rhombohedral Zr3O [R32, #155] by DFT (r2SCAN) → rms displacement along one axis at 298 K (Zr) 0.067 Å, rms displacement along one axis at 298 K (O) 0.071 Å